Computed values

alpha-aluminum oxide, Ta substituting for Al (TaAl), spin-1/2 center with charge +1 and roughly C1 symmetry
functional: r2SCAN on HSE06 geometries
net spin on all the Al atoms: 0.03 electrons
net spin on all the O atoms: 0.26 electrons
net spin on all the Ta atoms: 0.71 electrons

2H-aluminum nitride, W substituting for Al (WAl), +1 charge state, spin-1, near-C_3v symmetry
functional: PBEsol on HSE06 geometries
net spin on all the Al atoms: 0.21 electrons
net spin on all the N atoms: 0.47 electrons
net spin on all the W atoms: 1.32 electrons

monoclinic zirconium dioxide, O vacancy paired with Al substituting for Zr (VO–AlZr), defect charge 0, S = 1/2, O position (3 × Zr, d_avg = 2.09 Å), ~C1 point symmetry
functional: r2SCAN on HSE06 geometries
net spin on all the Al atoms: 0.04 electrons
net spin on all the O atoms: 0.31 electrons
net spin on all the Zr atoms: 0.64 electrons

bixbyite In2O3 (space group Ia-3), Al on In's site next to Mo on In's site, charge +1, spin 1, on the In site with 6 O at a mean 2.18 Å and the In site with 6 O at a mean 2.19 Å, about C1 symmetry
functional: r2SCAN on HSE06 geometries
net spin on all the Al atoms: 0.01 electrons
net spin on all the In atoms: 0.07 electrons
net spin on all the Mo atoms: 1.60 electrons
net spin on all the O atoms: 0.33 electrons